First-principles data

- CH$_{2}$OH adsorbed on Rh(111) with a precoverage of 9.9 CO nm⁻², A = 1.01 nm²: rev-vdW-DF2 shortest interfacial C–Rh bond, adsorbate C to surface Rh 2.18 Å, d(C–H) in the adsorbate 1.09 Å, d(C–O) in the adsorbate 1.37 Å, d(O–H) in the adsorbate 0.99 Å